First-principles data

free pair of neutral lithium and cesium atoms, lowest electronic state found, relative to the separate atoms | scalar-relativistic Hartree-Fock (remark: not checked against measurements) | interaction energy (0.8 Å apart): 103.5 eV | interaction energy (0.9 Å apart): 71.17 eV | interaction energy (1 Å apart): 50.79 eV | interaction energy (1.1 Å apart): 37.04 eV | interaction energy (1.2 Å apart): 27.25 eV | interaction energy (1.3 Å apart): 20.09 eV